Relaxed structures from a DFT study of the etch step *Zr + *OH + HF(g) + HF(g) → *Zr-F + HF(g) + H2O(g) (HF turning OH into H2O, with a second HF as the proton's relay) on hydroxylated monoclinic ZrO2(-111), with 2.3 terminal OH, 2.3 bridging OH and 2.3 H2O per nm²

They can include metastable forms, forms that only their symmetry keeps from distorting, and reference structures, such as a clean host or a free molecule. Many lattices were held, and may come from another functional. Learned potentials proposed many of the starting structures, and made any amorphous part.

A slab (2 F, 26 H, 84 O and 36 Zr atoms), relaxed in r2SCAN+rVV10 with the first 54 atoms held:
148
Lattice="11.9703 0 0 -4.9808 11.1149 0 0 0 27.5" pbc="T T F"
H 5.86 0.413 6.001
H 0.212 4.119 6
H 6.529 7.819 6
H 2.756 1.686 6.136
H 9.077 5.382 6.142
H 3.428 9.094 6.138
O 3.111 2.58 6.241
H 2.304 3.185 6.204
O -2.541 6.278 6.242
H 8.622 6.88 6.203
O 3.781 9.988 6.242
H 2.974 10.592 6.203
O 6.649 0.411 6.551
O 0.999 4.117 6.552
O 7.317 7.815 6.551
H 7.423 2.475 6.791
H 1.771 6.178 6.792
H -3.879 9.885 6.791
O 7.936 3.178 7.227
O 2.284 6.882 7.227
O -3.366 10.587 7.227
O 10.723 0.509 7.805
O 5.073 4.215 7.805
O -0.578 7.92 7.805
O 4.259 0.51 7.94
O -1.391 4.214 7.941
O 4.928 7.92 7.941
Zr 9.599 2.321 8.351
Zr 3.822 2.596 8.441
Zr 3.948 6.026 8.35
Zr -1.828 6.301 8.441
Zr -1.702 9.731 8.35
Zr 4.492 10.006 8.441
O 8.315 0.715 8.514
O 2.665 4.42 8.515
O -2.986 8.125 8.513
Zr 6.312 0.16 8.611
O 1.773 2 8.565
Zr 0.662 3.865 8.612
O 8.094 5.705 8.568
Zr 6.982 7.569 8.611
O 2.442 9.41 8.565
Zr 0.514 0.441 8.912
Zr 6.833 4.146 8.912
Zr 1.183 7.851 8.911
O 5.869 2.146 9.228
O 0.219 5.851 9.228
O 6.539 9.556 9.228
O -0.573 2.288 9.497
O 5.747 5.994 9.497
O 0.096 9.698 9.497
O 8.567 3.174 9.825
O 2.917 6.88 9.825
O -2.733 10.584 9.825
O 3.77 2.889 10.486
O -1.869 6.61 10.501
O 4.441 10.304 10.488
O 6.676 0.196 10.873
O 1.027 3.92 10.88
O 7.343 7.609 10.89
O 0.215 0.331 11.044
O 6.537 4.045 11.054
O 0.895 7.739 11.053
Zr 5.528 2.038 11.39
Zr -0.14 5.751 11.392
Zr 6.191 9.456 11.398
O -1.405 4.165 11.625
O 4.916 7.865 11.648
O 4.251 0.452 11.652
Zr -0.261 2.347 11.655
Zr 6.057 6.059 11.713
Zr 0.414 9.753 11.661
Zr 8.584 3.567 11.842
Zr 2.954 7.276 11.848
O -1.56 9.134 11.849
Zr -2.712 10.959 11.843
O 9.744 1.74 11.858
O 4.072 5.441 11.857
Zr 8.471 0.15 12.072
Zr 2.824 3.838 12.06
Zr -2.839 7.56 12.087
O 1.779 1.85 12.424
O 8.112 5.575 12.436
O 2.458 9.271 12.447
O 7.312 2.006 12.593
O 1.656 5.714 12.648
O -3.99 9.405 12.606
O 4.554 2.981 12.963
O -1.068 6.669 13.019
O 5.227 10.39 12.976
O -0.223 2.779 13.681
O 6.064 6.406 13.742
O 0.419 10.096 13.691
O 8.929 3.629 13.992
O 3.278 7.342 14.038
O -2.383 11.023 13.997
O 8.112 0.074 14.211
O 2.433 3.718 14.211
O -3.181 7.46 14.236
Zr 1.507 1.741 14.565
Zr 7.813 5.469 14.577
Zr 2.17 9.179 14.595
O 0.226 0.194 14.811
Zr 2.035 5.728 14.77
O 5.666 1.453 14.944
Zr 7.671 2.038 14.855
O 6.566 3.874 14.879
Zr -3.634 9.439 14.874
Zr 4.517 3.284 14.999
Zr -1.123 7.02 15.042
O 0.941 7.577 15.011
O 6.337 8.886 15.047
Zr 5.182 10.743 15.019
Zr -1.272 3.583 15.164
O 0.085 5.179 15.17
Zr -0.605 10.991 15.166
Zr 5.03 7.332 15.335
O 9.72 1.712 15.537
O 4.027 5.297 15.458
O -1.564 9.074 15.508
O 3.255 1.688 15.694
O -2.362 5.405 15.691
O 3.915 9.201 15.655
O 0.363 2.614 16.289
O 6.787 6.341 16.256
O 1.054 10.139 16.274
H 1.576 10.822 16.733
H 0.905 3.218 16.813
O 7.328 1.788 16.916
H 7.238 6.905 16.897
O -3.868 9.458 16.941
H 3.026 5.287 17.145
O 2.07 5.492 17.132
H 11.251 0.686 17.218
O 5.235 3.372 17.212
O 5.93 10.892 17.197
H 6.028 2.749 17.266
H 5.619 4.261 17.273
O -0.609 7.242 17.346
F 4.474 7.259 17.35
H 6.751 10.312 17.275
H 0.059 7.951 17.384
H 8.115 1.763 17.47
H -3.074 9.415 17.482
H 2.028 6.355 17.613
H -0.197 6.465 17.743
H 3.29 7.755 17.854
F 2.34 7.864 18.155

A slab (2 F, 26 H, 84 O and 36 Zr atoms), relaxed in r2SCAN+rVV10 with the first 54 atoms held:
148
Lattice="11.9703 0 0 -4.9808 11.1149 0 0 0 27.5" pbc="T T F"
H 5.86 0.413 6.001
H 0.212 4.119 6
H 6.529 7.819 6
H 2.756 1.686 6.136
H 9.077 5.382 6.142
H 3.428 9.094 6.138
O 3.111 2.58 6.241
H 2.304 3.185 6.204
O -2.541 6.278 6.242
H 8.622 6.88 6.203
O 3.781 9.988 6.242
H 2.974 10.592 6.203
O 6.649 0.411 6.551
O 0.999 4.117 6.552
O 7.317 7.815 6.551
H 7.423 2.475 6.791
H 1.771 6.178 6.792
H -3.879 9.885 6.791
O 7.936 3.178 7.227
O 2.284 6.882 7.227
O -3.366 10.587 7.227
O 10.723 0.509 7.805
O 5.073 4.215 7.805
O -0.578 7.92 7.805
O 4.259 0.51 7.94
O -1.391 4.214 7.941
O 4.928 7.92 7.941
Zr 9.599 2.321 8.351
Zr 3.822 2.596 8.441
Zr 3.948 6.026 8.35
Zr -1.828 6.301 8.441
Zr -1.702 9.731 8.35
Zr 4.492 10.006 8.441
O 8.315 0.715 8.514
O 2.665 4.42 8.515
O -2.986 8.125 8.513
Zr 6.312 0.16 8.611
O 1.773 2 8.565
Zr 0.662 3.865 8.612
O 8.094 5.705 8.568
Zr 6.982 7.569 8.611
O 2.442 9.41 8.565
Zr 0.514 0.441 8.912
Zr 6.833 4.146 8.912
Zr 1.183 7.851 8.911
O 5.869 2.146 9.228
O 0.219 5.851 9.228
O 6.539 9.556 9.228
O -0.573 2.288 9.497
O 5.747 5.994 9.497
O 0.096 9.698 9.497
O 8.567 3.174 9.825
O 2.917 6.88 9.825
O -2.733 10.584 9.825
O 3.769 2.899 10.489
O -1.866 6.615 10.503
O 4.444 10.315 10.486
O 6.677 0.2 10.871
O 1.031 3.929 10.886
O 7.347 7.606 10.882
O 0.219 0.336 11.045
O 6.539 4.047 11.049
O 0.891 7.735 11.06
Zr 5.522 2.042 11.383
Zr -0.133 5.749 11.408
Zr 6.188 9.454 11.393
O 4.251 0.452 11.641
O -1.408 4.163 11.604
O 4.911 7.869 11.63
Zr -0.26 2.351 11.652
Zr 6.053 6.061 11.682
Zr 0.418 9.756 11.666
Zr 8.586 3.57 11.845
Zr -2.708 10.966 11.845
O 9.747 1.744 11.872
O 4.073 5.446 11.851
Zr 2.936 7.272 11.852
O -1.552 9.131 11.872
Zr 8.467 0.151 12.072
Zr 2.814 3.858 12.084
Zr -2.836 7.552 12.085
O 1.781 1.861 12.429
O 2.459 9.278 12.448
O 8.094 5.575 12.451
O 7.311 2.01 12.597
O -3.985 9.403 12.601
O 1.655 5.71 12.692
O 4.557 2.988 12.959
O -1.101 6.62 13.028
O 5.232 10.397 12.967
O -0.204 2.823 13.674
O 6.068 6.457 13.713
O 0.445 10.131 13.688
O 8.936 3.64 13.99
O 3.274 7.348 13.992
O -2.37 11.04 13.989
O 8.123 0.075 14.217
O 2.452 3.741 14.241
O -3.183 7.459 14.247
Zr 1.519 1.757 14.57
Zr 7.815 5.48 14.588
Zr 2.178 9.177 14.613
O 0.245 0.195 14.812
O 5.682 1.469 14.944
Zr 7.687 2.047 14.85
O 6.584 3.898 14.902
Zr 2.076 5.753 14.889
O 0.879 7.606 14.903
Zr -3.632 9.443 14.85
Zr 4.531 3.279 14.982
Zr -1.116 7.049 15.049
O 6.344 8.877 15.001
Zr 5.2 10.748 15.002
Zr -1.252 3.588 15.17
Zr 5.003 7.316 15.223
Zr -0.591 10.994 15.164
O 0.115 5.207 15.288
O 4.135 5.296 15.405
O 9.728 1.722 15.531
O -1.561 9.1 15.488
O 3.971 9.201 15.644
O 3.266 1.688 15.703
O -2.384 5.388 15.708
O 0.347 2.576 16.276
O 6.69 6.411 16.309
O 1.098 10.165 16.264
F 2.849 7.088 16.586
H 7.205 7.112 16.745
H 1.609 10.877 16.691
H 0.934 3.189 16.758
O 7.324 1.8 16.917
O -3.904 9.276 16.921
O 2.082 4.562 17.143
H 11.331 0.649 17.2
O 5.239 3.416 17.225
H 5.678 4.283 17.196
O 5.968 10.87 17.19
H 6.006 2.761 17.283
H 6.759 10.253 17.26
H 3.018 4.429 17.363
O -1.035 7.048 17.39
H -3.091 9.236 17.436
H 8.11 1.776 17.473
H -1.398 6.182 17.615
H 2.07 7.123 17.652
H 1.755 5.213 17.792
H -0.161 7.121 17.828
F 1.427 6.901 18.409

A slab (2 F, 26 H, 84 O and 36 Zr atoms), relaxed in r2SCAN+rVV10 with the first 54 atoms held:
148
Lattice="11.9703 0 0 -4.9808 11.1149 0 0 0 27.5" pbc="T T F"
H 5.86 0.413 6.001
H 0.212 4.119 6
H 6.529 7.819 6
H 2.756 1.686 6.136
H 9.077 5.382 6.142
H 3.428 9.094 6.138
O 3.111 2.58 6.241
H 2.304 3.185 6.204
O -2.541 6.278 6.242
H 8.622 6.88 6.203
O 3.781 9.988 6.242
H 2.974 10.592 6.203
O 6.649 0.411 6.551
O 0.999 4.117 6.552
O 7.317 7.815 6.551
H 7.423 2.475 6.791
H 1.771 6.178 6.792
H -3.879 9.885 6.791
O 7.936 3.178 7.227
O 2.284 6.882 7.227
O -3.366 10.587 7.227
O 10.723 0.509 7.805
O 5.073 4.215 7.805
O -0.578 7.92 7.805
O 4.259 0.51 7.94
O -1.391 4.214 7.941
O 4.928 7.92 7.941
Zr 9.599 2.321 8.351
Zr 3.822 2.596 8.441
Zr 3.948 6.026 8.35
Zr -1.828 6.301 8.441
Zr -1.702 9.731 8.35
Zr 4.492 10.006 8.441
O 8.315 0.715 8.514
O 2.665 4.42 8.515
O -2.986 8.125 8.513
Zr 6.312 0.16 8.611
O 1.773 2 8.565
Zr 0.662 3.865 8.612
O 8.094 5.705 8.568
Zr 6.982 7.569 8.611
O 2.442 9.41 8.565
Zr 0.514 0.441 8.912
Zr 6.833 4.146 8.912
Zr 1.183 7.851 8.911
O 5.869 2.146 9.228
O 0.219 5.851 9.228
O 6.539 9.556 9.228
O -0.573 2.288 9.497
O 5.747 5.994 9.497
O 0.096 9.698 9.497
O 8.567 3.174 9.825
O 2.917 6.88 9.825
O -2.733 10.584 9.825
O 3.772 2.888 10.494
O -1.883 6.588 10.496
O 4.441 10.305 10.501
O 6.676 0.196 10.881
O 1.02 3.902 10.882
O 7.341 7.611 10.88
O 0.222 0.333 11.047
O 6.541 4.037 11.048
O 0.894 7.744 11.049
Zr 5.521 2.039 11.404
Zr -0.138 5.749 11.403
Zr 6.181 9.458 11.412
O 4.253 0.454 11.668
Zr -0.257 2.342 11.661
O -1.4 4.163 11.689
Zr 6.064 6.052 11.659
O 4.917 7.87 11.666
Zr 0.416 9.755 11.663
O 9.733 1.74 11.832
Zr 8.582 3.555 11.843
O 4.084 5.441 11.832
Zr 2.937 7.263 11.848
O -1.567 9.144 11.824
Zr -2.71 10.955 11.84
Zr 8.475 0.148 12.095
Zr 2.829 3.852 12.075
Zr -2.834 7.562 12.08
O 1.794 1.85 12.441
O 8.102 5.564 12.451
O 2.457 9.271 12.458
O 7.31 1.992 12.617
O 1.662 5.699 12.617
O -3.991 9.408 12.618
O 4.569 3.003 12.988
O -1.074 6.734 12.981
O 5.249 10.435 13.003
O -0.248 2.651 13.702
O 6.055 6.394 13.69
O 0.409 10.084 13.7
O 8.892 3.603 13.999
O 3.248 7.306 14.001
O -2.396 11.008 13.999
O 2.458 3.729 14.232
O -3.187 7.45 14.23
O 8.12 0.042 14.259
Zr 1.525 1.728 14.56
Zr 7.795 5.464 14.596
Zr 2.165 9.153 14.602
Zr 7.66 2.015 14.884
O 6.559 3.885 14.948
O -0.011 5.157 14.888
Zr 2.011 5.715 14.854
O 6.321 8.88 14.93
Zr -3.641 9.422 14.885
O 0.267 0.193 15.033
O 5.658 1.46 14.955
Zr 4.509 3.297 15.046
Zr -1.145 7.002 15.029
O 0.924 7.575 14.993
Zr -1.314 3.588 15.12
Zr 5.191 10.714 15.078
Zr 5.037 7.283 15.17
Zr -0.606 10.977 15.178
O 4.047 5.377 15.55
O 9.732 1.693 15.571
O -1.586 9.08 15.561
O 3.258 1.671 15.685
O -2.399 5.393 15.678
O 3.925 9.083 15.688
O 0.441 2.843 16.305
O 6.718 6.451 16.259
O 1.074 10.14 16.274
H 0.934 3.664 16.624
H 7.233 7.181 16.669
H 1.585 10.848 16.711
O 7.319 1.711 16.932
O 1.582 5.211 16.876
O -4 8.951 16.902
O 5.191 3.246 17.238
O -0.465 6.901 17.245
H 0.266 2.125 17.279
H 6.002 2.65 17.286
H 0.291 6.241 17.278
H 6.57 9.872 17.29
O 5.807 10.515 17.267
H 5.512 4.134 17.447
H -0.054 7.761 17.416
H 8.1 1.714 17.496
H 2.284 5.061 17.521
H -3.231 8.952 17.482
H 11.175 0.217 17.656
F 0.141 1.511 18.203
H 1.366 2.35 18.852
F 2.064 2.977 18.977

A slab (1 F, 23 H, 83 O and 36 Zr atoms), relaxed in r2SCAN+rVV10 with the first 54 atoms held:
143
Lattice="11.9703 0 0 -4.9808 11.1149 0 0 0 27.5" pbc="T T F"
H 5.86 0.413 6.001
H 0.212 4.119 6
H 6.529 7.819 6
H 2.756 1.686 6.136
H 9.077 5.382 6.142
H 3.428 9.094 6.138
O 3.111 2.58 6.241
H 2.304 3.185 6.204
O -2.541 6.278 6.242
H 8.622 6.88 6.203
O 3.781 9.988 6.242
H 2.974 10.592 6.203
O 6.649 0.411 6.551
O 0.999 4.117 6.552
O 7.317 7.815 6.551
H 7.423 2.475 6.791
H 1.771 6.178 6.792
H -3.879 9.885 6.791
O 7.936 3.178 7.227
O 2.284 6.882 7.227
O -3.366 10.587 7.227
O 10.723 0.509 7.805
O 5.073 4.215 7.805
O -0.578 7.92 7.805
O 4.259 0.51 7.94
O -1.391 4.214 7.941
O 4.928 7.92 7.941
Zr 9.599 2.321 8.351
Zr 3.822 2.596 8.441
Zr 3.948 6.026 8.35
Zr -1.828 6.301 8.441
Zr -1.702 9.731 8.35
Zr 4.492 10.006 8.441
O 8.315 0.715 8.514
O 2.665 4.42 8.515
O -2.986 8.125 8.513
Zr 6.312 0.16 8.611
O 1.773 2 8.565
Zr 0.662 3.865 8.612
O 8.094 5.705 8.568
Zr 6.982 7.569 8.611
O 2.442 9.41 8.565
Zr 0.514 0.441 8.912
Zr 6.833 4.146 8.912
Zr 1.183 7.851 8.911
O 5.869 2.146 9.228
O 0.219 5.851 9.228
O 6.539 9.556 9.228
O -0.573 2.288 9.497
O 5.747 5.994 9.497
O 0.096 9.698 9.497
O 8.567 3.174 9.825
O 2.917 6.88 9.825
O -2.733 10.584 9.825
O 3.775 2.917 10.486
O -1.863 6.608 10.486
O 4.448 10.311 10.502
O 6.682 0.197 10.878
O 1.029 3.909 10.875
O 7.345 7.633 10.891
O 0.221 0.329 11.047
O 6.532 4.045 11.056
O 0.889 7.747 11.053
Zr 5.525 2.055 11.39
Zr -0.118 5.74 11.396
Zr 6.173 9.454 11.386
O 4.246 0.454 11.588
O -1.402 4.155 11.62
O 4.908 7.871 11.633
Zr -0.262 2.35 11.656
Zr 6.058 6.073 11.727
Zr 0.41 9.756 11.665
Zr 8.584 3.562 11.841
Zr -2.691 10.997 11.82
O 9.744 1.725 11.861
O 4.096 5.445 11.895
Zr 2.941 7.268 11.864
O -1.568 9.145 11.873
Zr 8.46 0.155 12.087
Zr 2.82 3.854 12.079
Zr -2.814 7.531 12.054
O 1.776 1.869 12.422
O 8.114 5.57 12.409
O 2.45 9.282 12.444
O 7.31 2 12.591
O 1.669 5.71 12.607
O -3.995 9.419 12.636
O 4.519 2.924 12.977
O -1.099 6.632 12.985
O 5.262 10.368 13.026
O -0.229 2.744 13.69
O 6.132 6.525 13.745
O 0.403 10.174 13.694
O 8.94 3.63 13.986
O -2.367 11.07 13.951
O 3.286 7.373 14.061
O 8.1 0.082 14.217
O 2.425 3.739 14.24
O -3.149 7.459 14.205
Zr 1.523 1.775 14.571
Zr 7.819 5.464 14.556
Zr 2.17 9.184 14.576
O 6.541 3.875 14.726
O 0.855 7.641 14.746
Zr -3.642 9.451 14.699
Zr 7.669 2.057 14.858
Zr 2.056 5.769 14.854
O 0.28 0.192 14.971
Zr 4.517 3.321 15.015
Zr -1.129 7.006 15.036
Zr 5.191 10.766 15.041
O 5.685 1.457 15.077
O 0.054 5.193 15.091
Zr -1.266 3.604 15.165
Zr -0.627 11.018 15.185
O 4.094 5.323 15.367
Zr 5.035 7.32 15.405
O 6.472 8.93 15.372
O 9.738 1.691 15.494
O -1.781 9.171 15.632
O 3.947 9.225 15.647
O 3.243 1.688 15.709
O -2.376 5.402 15.684
O 6.8 6.244 16.238
O 0.36 2.65 16.307
O 0.994 10.034 16.293
H 0.893 3.271 16.823
H 1.516 10.633 16.845
O 7.459 2.179 16.93
O 1.9 6.035 16.897
H 7.157 6.512 17.088
O 5.233 3.488 17.183
H 0.553 6.751 17.202
O -0.362 7.215 17.172
H 11.29 0.723 17.285
H 6.115 2.999 17.257
H 5.434 4.433 17.276
F 4.566 7.171 17.33
H -0.161 8.16 17.259
O 5.701 11.079 17.332
H 2.714 6.259 17.372
H 8.249 2.112 17.474
H 6.193 10.336 17.703

A slab (1 F, 23 H, 83 O and 36 Zr atoms), relaxed in r2SCAN+rVV10 with the first 54 atoms held:
143
Lattice="11.9703 0 0 -4.9808 11.1149 0 0 0 27.5" pbc="T T F"
H 5.86 0.413 6.001
H 0.212 4.119 6
H 6.529 7.819 6
H 2.756 1.686 6.136
H 9.077 5.382 6.142
H 3.428 9.094 6.138
O 3.111 2.58 6.241
H 2.304 3.185 6.204
O -2.541 6.278 6.242
H 8.622 6.88 6.203
O 3.781 9.988 6.242
H 2.974 10.592 6.203
O 6.649 0.411 6.551
O 0.999 4.117 6.552
O 7.317 7.815 6.551
H 7.423 2.475 6.791
H 1.771 6.178 6.792
H -3.879 9.885 6.791
O 7.936 3.178 7.227
O 2.284 6.882 7.227
O -3.366 10.587 7.227
O 10.723 0.509 7.805
O 5.073 4.215 7.805
O -0.578 7.92 7.805
O 4.259 0.51 7.94
O -1.391 4.214 7.941
O 4.928 7.92 7.941
Zr 9.599 2.321 8.351
Zr 3.822 2.596 8.441
Zr 3.948 6.026 8.35
Zr -1.828 6.301 8.441
Zr -1.702 9.731 8.35
Zr 4.492 10.006 8.441
O 8.315 0.715 8.514
O 2.665 4.42 8.515
O -2.986 8.125 8.513
Zr 6.312 0.16 8.611
O 1.773 2 8.565
Zr 0.662 3.865 8.612
O 8.094 5.705 8.568
Zr 6.982 7.569 8.611
O 2.442 9.41 8.565
Zr 0.514 0.441 8.912
Zr 6.833 4.146 8.912
Zr 1.183 7.851 8.911
O 5.869 2.146 9.228
O 0.219 5.851 9.228
O 6.539 9.556 9.228
O -0.573 2.288 9.497
O 5.747 5.994 9.497
O 0.096 9.698 9.497
O 8.567 3.174 9.825
O 2.917 6.88 9.825
O -2.733 10.584 9.825
O 3.78 2.909 10.493
O -1.875 6.613 10.494
O 4.445 10.317 10.495
O 6.679 0.201 10.877
O 1.028 3.904 10.881
O 7.347 7.615 10.878
O 0.222 0.336 11.049
O 0.892 7.747 11.048
O 6.542 4.041 11.053
Zr 5.521 2.041 11.401
Zr -0.136 5.75 11.401
Zr 6.186 9.455 11.4
O 4.244 0.453 11.616
O -1.404 4.164 11.643
O 4.913 7.867 11.63
Zr -0.257 2.35 11.666
Zr 6.068 6.054 11.662
Zr 0.41 9.761 11.655
Zr 8.587 3.561 11.848
Zr 2.939 7.259 11.841
Zr -2.712 10.97 11.844
O 9.738 1.739 11.853
O 4.097 5.434 11.873
O -1.559 9.15 11.859
Zr 8.47 0.156 12.086
Zr 2.824 3.844 12.082
Zr -2.832 7.565 12.083
O 8.116 5.574 12.445
O 2.454 9.272 12.445
O 1.783 1.86 12.45
O 7.311 1.997 12.616
O 1.661 5.703 12.611
O -3.989 9.414 12.617
O 4.536 2.921 13.001
O -1.083 6.704 12.986
O 5.227 10.396 12.991
O -0.241 2.728 13.696
O 6.101 6.479 13.676
O 0.447 10.187 13.685
O 8.93 3.623 14.001
O 3.265 7.335 13.988
O -2.357 11.032 14.003
O 2.473 3.757 14.247
O -3.168 7.472 14.249
O 8.108 0.055 14.255
Zr 1.509 1.768 14.592
Zr 7.822 5.464 14.585
Zr 2.188 9.171 14.565
O 6.517 3.922 14.727
O 0.262 0.196 14.912
Zr 7.689 2.063 14.875
Zr 2.021 5.742 14.856
O 0.92 7.609 14.913
Zr -3.619 9.449 14.881
Zr 4.526 3.319 15.045
O 0.016 5.181 14.968
Zr -1.129 7.009 15.033
O 6.353 8.891 14.999
Zr 5.192 10.72 15.036
O 5.719 1.482 15.151
Zr -1.276 3.586 15.182
Zr 5.052 7.305 15.154
Zr -0.605 11.001 15.17
O 9.752 1.642 15.513
O 4.066 5.413 15.53
O -1.559 9.12 15.577
O 3.267 1.691 15.698
O -2.381 5.411 15.682
O 3.928 9.098 15.689
F 1.057 10.06 16.2
O 0.405 2.73 16.283
O 6.699 6.4 16.273
H 0.92 3.439 16.712
H 7.223 7.076 16.738
O 7.655 2.694 16.861
O 1.68 5.469 16.924
O -3.948 9.209 16.945
H 6.219 3.164 17.223
O 5.278 3.559 17.192
H 5.431 4.516 17.242
O -0.428 6.987 17.239
O 5.907 10.735 17.238
H 11.234 0.518 17.346
H 0.39 6.387 17.269
H 6.719 10.135 17.28
H -0.089 7.881 17.385
H 8.261 2.285 17.484
H 2.467 5.471 17.479
H -3.156 9.213 17.492

A slab (1 F, 23 H, 83 O and 36 Zr atoms), relaxed in r2SCAN+rVV10 with the first 54 atoms held:
143
Lattice="11.9703 0 0 -4.9808 11.1149 0 0 0 27.5" pbc="T T F"
H 5.86 0.413 6.001
H 0.212 4.119 6
H 6.529 7.819 6
H 2.756 1.686 6.136
H 9.077 5.382 6.142
H 3.428 9.094 6.138
O 3.111 2.58 6.241
H 2.304 3.185 6.204
O -2.541 6.278 6.242
H 8.622 6.88 6.203
O 3.781 9.988 6.242
H 2.974 10.592 6.203
O 6.649 0.411 6.551
O 0.999 4.117 6.552
O 7.317 7.815 6.551
H 7.423 2.475 6.791
H 1.771 6.178 6.792
H -3.879 9.885 6.791
O 7.936 3.178 7.227
O 2.284 6.882 7.227
O -3.366 10.587 7.227
O 10.723 0.509 7.805
O 5.073 4.215 7.805
O -0.578 7.92 7.805
O 4.259 0.51 7.94
O -1.391 4.214 7.941
O 4.928 7.92 7.941
Zr 9.599 2.321 8.351
Zr 3.822 2.596 8.441
Zr 3.948 6.026 8.35
Zr -1.828 6.301 8.441
Zr -1.702 9.731 8.35
Zr 4.492 10.006 8.441
O 8.315 0.715 8.514
O 2.665 4.42 8.515
O -2.986 8.125 8.513
Zr 6.312 0.16 8.611
O 1.773 2 8.565
Zr 0.662 3.865 8.612
O 8.094 5.705 8.568
Zr 6.982 7.569 8.611
O 2.442 9.41 8.565
Zr 0.514 0.441 8.912
Zr 6.833 4.146 8.912
Zr 1.183 7.851 8.911
O 5.869 2.146 9.228
O 0.219 5.851 9.228
O 6.539 9.556 9.228
O -0.573 2.288 9.497
O 5.747 5.994 9.497
O 0.096 9.698 9.497
O 8.567 3.174 9.825
O 2.917 6.88 9.825
O -2.733 10.584 9.825
O 3.777 2.907 10.494
O -1.876 6.613 10.496
O 4.448 10.32 10.493
O 6.678 0.199 10.88
O 1.028 3.91 10.877
O 7.348 7.611 10.878
O 6.544 4.043 11.049
O 0.89 7.746 11.049
O 0.222 0.336 11.052
Zr 5.519 2.045 11.4
Zr -0.135 5.751 11.4
Zr 6.188 9.451 11.401
O 4.247 0.46 11.643
O -1.406 4.162 11.629
O 4.912 7.863 11.617
Zr -0.25 2.349 11.66
Zr 6.062 6.057 11.656
Zr 0.412 9.76 11.666
Zr 8.593 3.555 11.841
Zr 2.935 7.265 11.845
Zr -2.713 10.971 11.847
O 9.748 1.728 11.873
O 4.092 5.446 11.859
O -1.563 9.15 11.853
Zr 8.472 0.14 12.082
Zr 2.821 3.86 12.082
Zr -2.832 7.568 12.086
O 1.797 1.869 12.444
O 8.106 5.568 12.445
O 2.451 9.27 12.45
O 7.313 1.998 12.612
O 1.661 5.709 12.617
O -3.99 9.408 12.615
O 4.569 2.999 12.986
O -1.093 6.692 12.991
O 5.205 10.332 13.001
O -0.217 2.774 13.675
O 6.098 6.483 13.686
O 0.429 10.14 13.696
O 8.918 3.631 13.988
O 3.292 7.327 14.004
O -2.369 11.034 14.001
O 8.123 0.053 14.246
O 2.483 3.767 14.248
O -3.191 7.466 14.256
Zr 1.503 1.759 14.584
Zr 7.841 5.465 14.566
Zr 2.175 9.178 14.593
O 0.197 0.218 14.724
Zr 7.676 2.037 14.856
O 6.573 3.904 14.913
Zr 2.031 5.743 14.879
O 0.931 7.606 14.914
Zr -3.609 9.476 14.875
O 5.668 1.477 14.97
Zr 4.522 3.305 15.033
O 0.033 5.187 14.996
Zr -1.128 7.015 15.036
Zr 5.196 10.73 15.045
Zr -1.264 3.6 15.154
Zr 5.048 7.298 15.172
O 6.391 8.893 15.154
Zr -0.607 10.999 15.182
O 9.718 1.707 15.53
O -1.548 9.053 15.513
O 4.092 5.415 15.575
O 3.269 1.708 15.682
O -2.391 5.394 15.69
O 3.937 9.102 15.696
F 6.708 6.354 16.2
O 0.381 2.696 16.273
O 1.076 10.142 16.283
H 0.905 3.373 16.737
H 1.592 10.853 16.709
O 7.333 1.762 16.923
O 1.701 5.495 16.942
O -3.64 10.117 16.857
H 11.083 0.814 17.24
O 5.223 3.282 17.239
O -0.415 7.026 17.239
H 6.893 10.578 17.221
O 5.951 10.972 17.191
H 6.039 2.682 17.269
H 0.397 6.425 17.281
H 5.562 4.175 17.385
H -0.067 7.923 17.351
H 8.119 1.763 17.479
H 2.494 5.496 17.488
H -3.037 9.705 17.482
